First-principles data

amorphous SiO2 with 4.1 OH per nm², reaction [C2H3O2]* + Mo(PhEt)2 → [C2H3O2]Mo(PhEt)* + PhEt (Mo(PhEt)2 = bis(ethylbenzene)molybdenum) at a full inhibitor layer of acetic acid (bound by AcOH + OH* → C2H3O2* + H2O; 3.4 per nm²), less one molecule per cell,, 1.45 nm² cell, gas at 10 Pa
functional: transition-state theory on optB88-vdW//r2SCAN+rVV10
remark: not checked against measurements; a structure isn't fully relaxed; from a constrained structure, not a true saddle; one patch of a glass that a learned potential made; the constraint may raise the top; the products lie above the transition state; the separated products may be too high; the slab has a lower form; with estimated vibrations
log10 of the net rate per site in s⁻¹ at 150 °C, ignoring competing reactions: -14.0
log10 of the net rate per site in s⁻¹ at 250 °C, ignoring competing reactions: -11.1
log10 of the net rate per site in s⁻¹ at 350 °C, ignoring competing reactions: -9.1

a-Si3N4 slab terminated by NH2 (4.3 nm⁻²) and NH (4.3 nm⁻²), reaction [C6H4N3]* + HfCp(NMe2)3 → NMe2* + [C6H4N3]Hf(C5H5)(NMe2)2 (HfCp(NMe2)3 = (cyclopentadienyl)tris(dimethylamido)hafnium) at a full inhibitor layer of benzotriazole (bound by benzotriazole + NH2* → C6H4N3* + NH3; 3.4 per nm²), 1.16 nm² surface unit cell, gas-phase pressure of 10 Pa
functional: transition-state theory on HSE06-D3(BJ)//r2SCAN+rVV10
remark: not checked against measurements; from a constrained structure, not a true saddle; its edge-sharing tetrahedra may be unusually reactive; one patch of a glass that a learned potential made; the final products' energy is unknown; the slab has a lower form; with estimated vibrations
log10 of the net rate per site in s⁻¹ at 150 °C, ignoring competing reactions: -59.7
log10 of the net rate per site in s⁻¹ at 250 °C, ignoring competing reactions: -49.1
log10 of the net rate per site in s⁻¹ at 350 °C, ignoring competing reactions: -41.9

bare W(110) surface, reaction Mo(CO)6 → Mo(CO)5* + CO* at a full inhibitor layer of methanethiol (bound by MeSH → CH3S* + ½ H2; 8.1 per nm²), 1.48 nm² surface unit cell, gas-phase pressure of 10 Pa
functional: transition-state theory on r2SCAN+rVV10
remark: not checked against measurements; a higher saddle may lie on the way; from a constrained structure, not a true saddle; other bonds change too; the inhibitors move aside, over an unknown barrier; the product can fall back, so it assumes a further step that takes 1 s; the top may be a constrained point on the way into the layer; with estimated vibrations
log10 of the net rate per site in s⁻¹ at 150 °C, ignoring competing reactions: -34.4
log10 of the net rate per site in s⁻¹ at 250 °C, ignoring competing reactions: -28.6
log10 of the net rate per site in s⁻¹ at 350 °C, ignoring competing reactions: -26.2

bare Cu(111) surface, reaction Mo(NtBu)2(NMe2)2 → Mo(NtBu)2(NMe2)* + NMe2* (Mo(NtBu)2(NMe2)2 = bis(tert-butylimido)bis(dimethylamido)molybdenum), 1.48 nm² surface unit cell, gas-phase pressure of 10 Pa
functional: transition-state theory on optB88-vdW//r2SCAN+rVV10
remark: r2SCAN+rVV10 missed its lab check on sticking probabilities; the product can fall back, so it assumes a further step that takes 1 s
log10 of the net rate per site in s⁻¹ at 150 °C, ignoring competing reactions: 2.6
log10 of the net rate per site in s⁻¹ at 250 °C, ignoring competing reactions: 0.1
log10 of the net rate per site in s⁻¹ at 350 °C, ignoring competing reactions: -2.5
log10 of the net rate per site in s⁻¹ at 450 °C, ignoring competing reactions: -4.4

a-Al2O3 with an OH site density of 7.2 sites/nm², reaction GaMe3 → GaMe2* + Me* (GaMe3 = trimethylgallium), 1.11 nm² surface unit cell, gas-phase pressure of 10 Pa
functional: transition-state theory on ωB97M-V//r2SCAN+rVV10
remark: r2SCAN+rVV10 missed its lab check on sticking probabilities; includes a surface proton's move; one patch of a glass that a learned potential made; other bonds change too; the product can fall back, so it assumes a further step that takes 1 s; the slab has a lower form; with estimated vibrations
log10 of the net rate per site in s⁻¹ at 150 °C, ignoring competing reactions: -8.1
log10 of the net rate per site in s⁻¹ at 250 °C, ignoring competing reactions: -8.9
log10 of the net rate per site in s⁻¹ at 350 °C, ignoring competing reactions: -9.8
log10 of the net rate per site in s⁻¹ at 450 °C, ignoring competing reactions: -10.4

bare Ru(0001) surface, reaction RuO4 → RuO3* + O* at a full inhibitor layer of trimethoxy(propyl)silane (bound by Si(nPr)(OMe)3 → SiC6H15O3* + ½ H2; 1.9 per nm²), 1.57 nm² surface unit cell, gas-phase pressure of 10 Pa
functional: transition-state theory on r2SCAN+rVV10
remark: not checked against measurements; a structure isn't fully relaxed; from a constrained structure, not a true saddle; with estimated vibrations
log10 of the net rate per site in s⁻¹ at 150 °C, ignoring competing reactions: 4.3
log10 of the net rate per site in s⁻¹ at 250 °C, ignoring competing reactions: 4.3
log10 of the net rate per site in s⁻¹ at 350 °C, ignoring competing reactions: 4.2